Compound	Space group	Functional	Mean distance from Zr to its 14 nearest neighbours [Å]
Cu3Au3Ti2ZrHf3	Cmm2, #35	r2SCAN meta-GGA	3.065